DFT results

| Formula | Space group | System | Method | Remark | Result |
|---|---|---|---|---|---|
| wurtzite AlN doped with 4.17% B on the cation sites | - | (0001) film at +3% biaxial strain, one quasi-random Al46B2N48 cell | PBEsol | the same calculation in r2SCAN+rVV10 missed its lab check | electromechanical coupling kt² 16.5 % |
| Al-terminated θ-CuAl2(110) / about 10 Å of melt-quenched TaN / Al-terminated θ-CuAl2(110) junction | - | mean of 3 small samples, listed from the bottom up, close-packed rows parallel | r2SCAN | this method missed its lab check; a learned potential made the glass; it has moments that may be an artifact | rigid work of separation (at the weakest rigid cut) 2.45 J/m²; relaxed work of separation (at the weakest rigid cut) 2.25 J/m² |
| gas-phase reaction Zn(nPr)2 → Zn(nPr) + nPr | - | - | r2SCAN-D4//PBE0-D3(BJ) | the same calculation in ωB97M-V missed its lab check | bond dissociation enthalpy at 298 K 257.7 kJ/mol |
| oxygen interstitial (O_i) in amorphous Ga-Zn oxide with Ga:Zn = 1:2 | - | at a site where it rests at charge 0 as a peroxide ion, with O bonded to Zn at 1.97 Å, Ga at 2.21 Å, Zn at 2.24 Å, and O bonded to Zn at 1.93 Å, Zn at 2.00 Å, Fermi level at the conduction band minimum, against ½O2 | HSE06 | a learned potential made the glass; not checked against measurements, and a related check on crystals missed; one site in one model | formation energy (charge 0) 1.00 eV |
| boron-assisted abstraction MoCl5* + B* → MoCl4* + BCl* on Mo(110) precovered with 23.2 B per nm² | - | 1.12 nm² cell | r2SCAN+rVV10//rev-vdW-DF2 | the same calculation in rev-vdW-DF2 missed its lab check on clean surfaces' barriers; an adsorbed state may be short-lived; the barrier may be too low, as DFT didn't follow the whole path; DFT didn't follow the whole path | reverse activation barrier from the separately adsorbed products 3.21 eV |
| CF adsorbed on fluorinated α-Al2O3(0001), with 15.3 bridging F per nm² | - | coverage 0.73 per nm², intact | r2SCAN+rVV10 | not checked against measurements; at best metastable, as a reacted form is lower in r2SCAN+rVV10 | adsorption energy (negative if bound) -0.14 eV |
| NiCl adsorbed on Ni(111) | - | - | optB88-vdW//rev-vdW-DF2 | the same calculation in rev-vdW-DF2 missed its lab check | formation energy (against Ni(s), HCl(g) and H2(g)) -0.33 eV |
| In-Ga-Zn oxide (amorphous, 5:1:6 metal atomic ratio) | - | O atom (bonded to 3 In and 1 Ga; 3.59 Å from the defect) at an O vacancy (charge +2; the missing O was bonded to 1 In, 1 Ga and 2 Zn; nearest metals Zn at 2.0 Å, Ga at 2.1 Å, In at 2.3 Å, Zn at 2.8 Å and Zn at 3.0 Å) | HSE06 on r2SCAN geometries | such values missed their lab check; a learned potential made the glass | quadrupole coupling C_Q of ¹⁷O -2.17 MHz |
| CCCC adsorbed on Si-terminated NbSi2(10-12) | - | - | optB88-vdW//rev-vdW-DF2 | the same calculation in rev-vdW-DF2 missed its lab check | formation energy (against CH4(g) and H2(g)) 5.50 eV |
| conversion of surface-bound Zn(C2H5) and RhF6 into surface-bound Zn(C2H5)F and RhF5 on Rh(111) | - | - | r2SCAN+rVV10//rev-vdW-DF2 | the same calculation in rev-vdW-DF2 missed its lab check; the energy of spin polarization is rev-vdW-DF2's; the saddle is only one stage's, and another may be higher; DFT didn't follow the whole path; the slab's lower magnetic state isn't used; the top lies below the separated reactants or products | activation barrier from the separately adsorbed reactants -0.70 eV |
| one Fe atom on free-standing monolayer 1H-WSe2 with two neighbouring empty Se columns | - | - | rev-vdW-DF2 on r2SCAN+rVV10 geometries | the same calculation in r2SCAN+rVV10 missed its lab check | binding energy (at its deepest site, against the free atom, positive if bound) 4.09 eV; energy relative to the free atom (at the transition state for passing through) -3.43 eV; energy relative to an adatom on the pristine sheet (at its deepest site) -2.55 eV; energy relative to an adatom on the pristine sheet (at the transition state for passing through) -1.90 eV |
| Ru(CO)2 on O-precovered Ru(0001) (9.8 O/nm²) | - | 1.02 nm² cell | RPBE//rev-vdW-DF2 | the same calculation in rev-vdW-DF2 missed its lab check on clean surfaces | formation energy (against Ru(s), CH4(g), H2O(g) and H2(g)) 4.58 eV; change in adsorption energy from the clean surface (positive if weaker) 0.76 eV |
| bcc-W(110)/fcc-Cu(111) interface at an interfacial C coverage of 7 atoms nm⁻² | - | listed from the bottom up, matched at 14:18 surface cells, strained by up to 1.3%, each crystal's close-packed rows turned from the last one's by 6° | r2SCAN | an idealized interface; a lower structure may exist | net Bader charge per area of the C -9.9 e/nm² |
| reaction SiCl4* → SiCl3* + Cl* on Si-terminated PtSi(011) (axes b < a < c) precovered with 15.8 Si per nm² | - | 1.58 nm² cell | harmonic transition-state theory on rev-vdW-DF2 | this method missed its lab check on clean surfaces' barriers; the search may have missed a lower arrangement of the layer; may be too fast, as any rise to the separated fragments isn't counted | log10 of the forward rate constant in s⁻¹ (200 °C) 6.3; log10 of the forward rate constant in s⁻¹ (300 °C) 7.3; log10 of the forward rate constant in s⁻¹ (400 °C) 8.1; log10 of the reaction probability per collision from the gas (300 °C) -4.9 |
| perovskite-type SrTiO3 | - | (111) film clamped to the lattice of SrIrO3, space group Cc | r2SCAN+rVV10 | not checked against measurements | calculated band gap 2.43 eV |
| t-phase HfO2 (P42/nmc) with 9.38% Ca (cation-site basis) and 4.69% compensating O vacancies (O-site basis) | - | stress-free, one quasi-random Hf29Ca3O61 cell | r2SCAN | the same calculation in r2SCAN+rVV10 missed its lab check; the polar phase is strongly distorted; a more distorted form of the stress-free polar phase is lower; the tetragonal cell is distorted, and is tetragonal only on average; nearer to cubic than to tetragonal | energy relative to the polar Pca21 phase -50.2 meV per formula unit |
| amorphous In-Ga-Zn oxide (In:Ga:Zn = 2:1:1) | - | O atom (bonded to 2 In and 1 Ga; 2.52 Å from the defect) at an O vacancy holding one H (charge +1; as H on metal; the missing O was bonded to 1 In, 1 Ga and 2 Zn; nearest metals In at 1.9 Å, Zn at 2.0 Å, Zn at 2.1 Å, Ga at 2.2 Å and Ga at 3.6 Å) | r2SCAN | such values missed their lab check; a learned potential made the glass | quadrupole coupling C_Q of ¹⁷O -4.02 MHz; field-gradient asymmetry η 0.88 |
| copper (Cu) | Fm-3m | Ti–Ti solute pair (both atoms on Cu lattice sites), 108-site supercell, 4.40 Å apart, on lattice sites 4.37 Å apart, sharing 2 host neighbours | r2SCAN | this method missed its lab check on indium's pairs in Cu and Ag; the interaction reaches far, so further shells and periodic images may matter | binding energy (positive if they attract) 0.111 eV |
| bare Si(100), with buckled dimers (p(2×2)) | - | surface Si atom (bonded to 3 Si, and to C of the adsorbate; 0.4 Å below the adsorbate-free surface's top heavy atom) beside intact adsorbed Pt(MeCp)Me3, coverage 0.85 per nm² | r2SCAN+rVV10 | partly dissociated, with a bond stretched by over 18%; at best metastable, as a reacted form is lower | shortest bond length Si-Si 2.35 Å; longest bond length Si-Si 2.42 Å; bond length Si-C (to the adsorbate) 1.94 Å |
| InAl7N8 | Cm | tantalum at an interstitial site, an ordered alloy, with the pure elements as reservoirs | r2SCAN with HSE06 band edges | a lower state may be missing; an unsure finite-size correction; not checked against measurements | formation energy with Fermi level in mid gap 6.99 eV; most stable charge with Fermi level in mid gap 3 e |
| SnO2 (space group P42/mnm) with 2.08% of the Sn atoms replaced by Si (5.7×10²⁰ cm⁻³) | - | periodic array of neutral dopants, at the undoped r2SCAN lattice, no spin-orbit coupling | TASK on r2SCAN geometries | not checked against measurements | number of free carriers per dopant in the host's bands 0.00 |
| P21/c monoclinic phase of ZrO2 with Al dopants on 3.12% of cation sites and Ta co-dopants on 3.12% | - | stress-free, one quasi-random Zr30AlTaO64 cell | LDA | not checked against measurements | mean optical permittivity 5.28 |
| tetragonal (P42/nmc) Hf0.5Zr0.5O2 with Lu on 6.25% of the cation sites and compensating vacancies on 1.56% of the O sites | - | clamped to the polar phase's (001) plane at 0% biaxial strain, in its own lowest orientation, one quasi-random Hf15Zr15Lu2O63 cell | HSE06 on r2SCAN+rVV10 geometries | not checked against measurements; the tetragonal cell is distorted, and is tetragonal only on average | calculated band gap (counting any defect levels) 5.76 eV |
| amorphous Ta2O5 surface bearing 4.7 OH groups per nm² | - | reaction RuCpEt(CO)2 → Ru(C5H5)Et(CO)* + CO (RuCpEt(CO)2 = dicarbonyl(cyclopentadienyl)(ethyl)ruthenium), 1.27 nm² cell, gas at 10 Pa | transition-state theory on HSE06-D3(BJ)//r2SCAN+rVV10 | r2SCAN+rVV10 missed its lab check on sticking probabilities; one patch of a glass that a learned potential made; the saddle may be that of another motion; the slab has a lower form; with estimated vibrations | log10 of the rate constant of the reaction from the adsorbed state in s⁻¹ (250 °C) -7.9 |
| wurtzite AlN alloyed with Zn and Mo at 6.25% and 2.08% of the cation sites, respectively | - | stress-free, one quasi-random Al44Zn3MoN48 cell | LDA | the same calculation in r2SCAN+rVV10 missed its lab check | electromechanical coupling kt² 8.4 % |
| LaPdCd2 | Cmcm | r2SCAN structure, axes a < c < b | HSE06 | - | product ρλ of resistivity and mean free path (constant mean free path, along a) 14.1 ×10⁻¹⁶ Ω m²; product ρλ of resistivity and mean free path (constant mean free path, along b) 42.4 ×10⁻¹⁶ Ω m²; product ρλ of resistivity and mean free path (constant mean free path, along c) 25.1 ×10⁻¹⁶ Ω m²; product ρλ of resistivity and mean free path (constant mean free path, from the conductivity's mean over directions) 22.4 ×10⁻¹⁶ Ω m² |
| monoclinic hafnium(IV) oxide | - | copper at an interstitial site, net spin 1 μB at charge +2 and 0 μB at charge +1 | r2SCAN | the host also self-traps holes; such energies were too low in their lab check | vertical photoionization energy (hole release from charge +2) 3.04 eV |
| cyclic fragment cyclo[CCH2CHCHCHCHCHCH] adsorbed on the θ-CuAl2(001) surface with Al termination | - | - | rev-vdW-DF2 | this method missed its lab check | formation energy (against CH4(g) and H2(g)) 8.51 eV |
| the gas-phase ligand exchange NbF5 + SiH(CH3)3 → NbHF4 + SiF(CH3)3 | - | - | transition-state theory with Eckart tunneling on r2SCAN-D4//ωB97X-D3(BJ) | not checked against measurements | log10 of the rate constant in cm³ molecule⁻¹ s⁻¹ (100 °C, high-pressure limit) -21.9; log10 of the rate constant in cm³ molecule⁻¹ s⁻¹ (200 °C, high-pressure limit) -20.3; log10 of the rate constant in cm³ molecule⁻¹ s⁻¹ (300 °C, high-pressure limit) -19.3; log10 of the rate constant in cm³ molecule⁻¹ s⁻¹ (400 °C, high-pressure limit) -18.6 |
| interstitial F in a-InGaZnO4 at a reduced density of 5.24 g/cm³ | - | charge -1, as a fluoride ion, with F bonded to Zn at 2.01 Å, In at 2.16 Å | r2SCAN | a learned potential made the glass | highest harmonic wavenumber of the defect's atoms, with the host held 340 cm-1; Bader charge of that F -0.78 e |
| free-standing (001) slab of tetragonal (P42/nmc) Hf0.5Zr0.5O2 with 6 cation layers | - | indexed on a 3.6 × 3.6 × 5.2 Å cell, Hf and Zr in alternate planes, with 2 H2O taken up on each face per 26 Å² cell | PBEsol on r2SCAN+rVV10 geometries | the same calculation in r2SCAN+rVV10 missed its lab check; it may have no barrier to the lower form; only metastable | surface energy (mean of both faces, relative to the crystal and free H2O at 0 K) -0.20 J/m2; energy change from the bare film (per H2O taken up, negative if favorable) -1.278 eV |
| *CH3CH2CH2CH → *CH3CH2CH2C + *H on the Al/Rh-terminated RhAl(110) facet | - | - | harmonic transition-state theory on rev-vdW-DF2 | this method missed its lab check on barriers | log10 of the forward rate constant in s⁻¹ (200 °C) 8.3; log10 of the forward rate constant in s⁻¹ (300 °C) 9.2; log10 of the forward rate constant in s⁻¹ (400 °C) 9.9; log10 of the backward rate constant in s⁻¹ (300 °C, per site at unit coverages) 6.2 |